Simulation summary

## trigonal tantalum vanadium carbide Ta2VC3 (space group P-3m1), neutral H_i, supercell size: 24 atoms
DFT (LDA) results
density of states N(E) averaged over approximately EF ± 0.4 eV: 0.348 states/eV per atom

## hexagonal intermetallic Li7Mg (space group P-6m2), neutral H_i, supercell size: 48 atoms
DFT (r2SCAN) results
density of states N(E) averaged over approximately EF ± 0.4 eV: 0.400 states/eV per atom

## trigonal Pb2SiGeSn2 (space group P3m1)
PBE+SOC results
density of states N(E) averaged over approximately EF ± 0.4 eV: 0.158 states/eV per atom

## rhombohedral GeSi7 (space group R3)
r²SCAN+rVV10 results
density of states N(E) averaged over approximately EF ± 0.4 eV: 0.085 states/eV per atom